compound & space group & system & functional & remark & substitution energy [eV] \\
\hline
BaMg2Au & R3m & Pd atom occupying an Au lattice site, 1 in 8 & PBEsol & - & 0.11 \\
Ta2Ti6Si5Ge3 & Pm & Mo atom occupying a Ta lattice site (next to 3 Ge, 5 Si, 2 Ta and 2 Ti), 1 in 4 & r²SCAN & - & 0.42 \\
4H-silver & P63/mmc & Sn at a substitutional site (site 1 of 2), 1 in 36 & MACE-MPA-0 (machine-learned potential) & - & -0.11 \\
CTAS (Ca3Al3Si2TaO14) & - & Ge atom occupying an Al lattice site, 1 in 9 & r²SCAN & - & 5.98 \\
ordered PbS0.2Te0.8 & C2/m & Na atom occupying a Pb lattice site (next to 6 Te), 1 in 15 & r2SCAN-L & doubtful: it includes the strain energy of another functional's geometry & -0.32 \\
hafnium germanate & C2/c & Pb atom occupying a Hf lattice site, 1 in 4 & r²SCAN & doubtful & 9.31 \\
wolframite-type MgMoO4 & P2/c & Ta substituting for Mo, 1 in 4 & SOGGA & - & -0.59 \\
TaNb3As2P2 & P1 & W atom occupying a Nb lattice site (next to 2 As and 4 P), 1 in 9 & vdW-DF-cx & doubtful: it includes the strain energy of another functional's geometry & 1.32 \\
Mg3Nb6O11 & P-3m1 & Er atom occupying a Nb lattice site, 1 in 12 & SevenNet-l3i5 (machine-learned potential) & - & -1.13 \\
Pd2AuSe3 & P-3m1 & Cu atom occupying an Au lattice site, 1 in 6 & rev-vdW-DF2 & doubtful: it includes the strain energy of another functional's geometry & 0.24 \\
gallium arsenide & - & Cu atom occupying a Ga lattice site, 1 in 16 & r²SCAN & - & 1.96 \\
zeta-Cu10Sn3 & P63/m & As atom occupying a Sn lattice site, 1 in 6 & HSE06 & doubtful: it includes the strain energy of another functional's geometry & 0.42 \\
MoCoGa & F-43m & W substituting for Mo, 1 in 8 & SCAN+rVV10 & doubtful: it includes the strain energy of another functional's geometry & 0.22 \\
In6PAs2Sb3 & P3m1 & C substituting for P, 1 in 4 & vdW-DF & doubtful: it includes the strain energy of another functional's geometry & 3.30 \\
chalcopyrite CuBSe2 & - & Sn atom occupying a Cu lattice site, 1 in 8 & r²SCAN & - & 3.67 \\
CuBS2 & I-42d & Co atom occupying a Cu lattice site, 1 in 8 & MACE-MPA-0 (machine-learned potential) & - & 0.60 \\
LSO & P21/c & Ge atom occupying a Si lattice site, 1 in 4 & HSE06 & - & 3.67 \\
Li2HgBr4 & P-42m & Sb substituting for Hg, 1 in 4 & HSE06 & doubtful: it includes the strain energy of another functional's geometry & 2.00 \\
Y2Pt4NiGa3 & C222 & Au atom occupying a Pt lattice site (site 2 of 3), 1 in 12 & HSE06 & - & 1.29 \\
rhombohedral lithium niobate & R3c & Y atom occupying a Nb lattice site, 1 in 8 & HSE06 & doubtful: it includes the strain energy of another functional's geometry & 3.91 \\
Y5SnSe4 & I4/m & I atom occupying a Se lattice site, 1 in 12 & r²SCAN & - & 2.37 \\
wurtz-stannite MgCu2SiSe4 & - & C atom occupying a Si lattice site, 1 in 4 & r2SCAN+SOC & doubtful: it includes the strain energy of another functional's geometry & 4.11 \\
LaZnIn & P63mc & Mg substituting for Zn, 1 in 8 & MS0 & doubtful: it includes the strain energy of another functional's geometry & 0.43 \\
Ta2VO6 & P42/mnm & Ge substituting for O (site 1 of 2), 1 in 24 & r²SCAN & not the ground state & 9.39 \\
YZr4N4 & I4/m & C atom occupying a N lattice site, 1 in 16 & PBEsol & - & 1.87 \\
NaRuF6 & R-3 & Fe atom occupying a Ru lattice site, 1 in 4 & PBEsol & doubtful & -0.18 \\
Ga4Al2N3P3 & P2 & Sn atom occupying a P lattice site (next to 4 Ga), 1 in 6 & OFR2 & - & 2.81 \\
Ta3W & P4/mmm & Hf atom occupying a W lattice site, 1 in 8 & optB88-vdW & doubtful: it includes the strain energy of another functional's geometry & 0.39 \\
Rh2Al5 & P63/mmc & Pd atom occupying an Al lattice site (next to 8 Al and 4 Rh), 1 in 20 & HSE06 & - & 0.01 \\
Sc3FeSi3 & C2/m & Ta atom occupying a Sc lattice site (10-fold site), 1 in 18 & PBEsol & - & 0.68 \\
HfTi2Ni2Si3 & Pm & Cu atom occupying a Ni lattice site (5-fold site), 1 in 8 & HSE06 & - & 1.01 \\
Cr23C6 & Fm-3m & Zr atom occupying a Cr lattice site (12-fold site), 1 in 23 & HSE06 & - & -0.55 \\